{"formula": "OH-terminated amorphous HfO2 (6.7 OH nm⁻²)", "case": "Cl atom (bonded to Ta, and to Hf of the surface) of intact adsorbed TaCl5, surface concentration Γ = 0.84 nm⁻²", "xc": "r2SCAN+rVV10", "remark": "one small patch, and a learned potential made the glass; a bond of the surface opens", "bond length Cl-Ta [Å]": 2.59, "bond length Cl-Hf (to the surface) [Å]": 2.66, "height above the adsorbate-free surface's top heavy atom [Å]": 1.0}